Computed values

When the reactant adduct in the vapor-phase ligand-exchange step PtF6 + AlCl3 → PtClF5 + AlCl2F (triplet state) is calculated with ωB97X-D3(BJ), the platinum–fluorine distance for the bond that the reaction cleaves is 2.11 Å, the Mayer bond order for the platinum–fluorine bond that undergoes cleavage in the reaction is 0.30, the aluminum–chlorine distance for the bond that the reaction cleaves is 2.30 Å, the Mayer bond order for the aluminum–chlorine bond that undergoes cleavage in the reaction is 0.65, the Pt–Cl separation for the bond created by the reaction is 4.50 Å and the MBO(Pt–Cl) for the bond formed during the reaction is 0.00.